Crystal  Method  Remark  Result
lone Pd atom on a substrate-free pristine 1T-SnS2 single layer  r2SCAN+rVV10  not checked against measurements  out-of-plane migration barrier through the layer from the landing site 2.14 eV
one Ca atom on free-standing pristine monolayer GaSe  RPBE on r2SCAN+rVV10 geometries  not checked against measurements  out-of-plane migration barrier through the layer from the landing site 1.81 eV
lone Pb atom on a substrate-free pristine 1T-ZrS2 single layer  RPBE on r2SCAN+rVV10 geometries  not checked against measurements; may not be converged; assumes that the spin changes freely  out-of-plane migration barrier through the layer from the landing site 4.27 eV
single Nb atom on free-standing monolayer 1H-WSe2 with a single W vacancy  HSE06+rVV10 on r2SCAN+rVV10 geometries  not checked against measurements; a trap on the path costs more to leave; from below, a trap on the path costs more to leave; leaving the opening costs more; this method shows no barrier at that structure  permeation barrier through the sheet from the upper side, relative to the adsorption site where the atom lands -0.04 eV; bottom-to-top penetration barrier (E_b) from the as-landed adsorbed state -0.04 eV
one Ru atom on free-standing monolayer 1H-WSe2 with one W vacancy  RPBE on r2SCAN+rVV10 geometries  not checked against measurements; the saddle is unconfirmed; a trap on the path costs more to leave; from below, a trap on the path costs more to leave; leaving the opening costs more  permeation barrier through the sheet from the upper side, relative to the adsorption site where the atom lands 0.38 eV; bottom-to-top penetration barrier (E_b) from the as-landed adsorbed state 0.38 eV
Sb adatom on a free-standing 1T-HfS2 monolayer with a nearest-neighbour S divacancy across the layer, one vacancy in the top and one in the bottom face  HSE06+rVV10 on r2SCAN+rVV10 geometries  not checked against measurements; may not be converged; leaving the opening costs more  out-of-plane migration barrier through the layer from the landing site 2.49 eV
one K atom on free-standing pristine monolayer 1H-TaS2  rev-vdW-DF2  not checked against measurements  out-of-plane migration barrier through the layer from the landing site 8.02 eV
single Zn atom on freestanding graphene containing a V6 pore (one missing hexagon)  r2SCAN+rVV10  not checked against measurements; the atom falls into the opening, which then holds it; leaving the opening costs more  out-of-plane migration barrier through the layer from the landing site 0.00 eV
one Al atom on free-standing pristine monolayer h-BN, at 2% biaxial tension  HSE06+rVV10 on r2SCAN+rVV10 geometries  not checked against measurements  out-of-plane migration barrier through the layer from the landing site 5.82 eV
one potassium atom on free-standing monolayer 1H-WSe2 with a vacancy of one tungsten and all its six selenium neighbours  HSE06+rVV10 on r2SCAN+rVV10 geometries  not checked against measurements; the empty opening is metastable; leaving the opening costs more  out-of-plane migration barrier through the layer from the landing site 0.75 eV
lone Cd atom on a substrate-free pristine 1T-ZrS2 single layer  RPBE on r2SCAN+rVV10 geometries  not checked against measurements; may not be converged; assumes that the spin changes freely  out-of-plane migration barrier through the layer from the landing site 3.98 eV
lone Mo atom on a substrate-free pristine 1T-HfSe2 single layer  HSE06+rVV10 on r2SCAN+rVV10 geometries  not checked against measurements  out-of-plane migration barrier through the layer from the landing site 2.13 eV